Simulation summary

We ran GGA-PBEsol on WCo2Ga [P4/mmm] and found that its density of states within about 0.4 eV of the Fermi level is 0.627 states/eV per atom.

When γ-Mg2GeO4 is calculated with PBE0, the computed widest gap near the Fermi level is 5.997 eV and the computed gap between filled and empty levels is 5.997 eV. Experimentally, Mg2GeO4 (spinel, Fd-3m) has an optical gap of 5.1 eV (film, spectroscopic ellipsometry).

We ran SCAN+rVV10 on orthorhombic Ba3Mg6Pt3AgAu2 [Fmm2] and found that its formation energy is -0.77 eV/atom.

We ran r²SCAN on a (110)-oriented surface of cubic La2RuPd [Fm-3m] (7.5 Å thick) and found that its surface energy is 0.99 J/m2.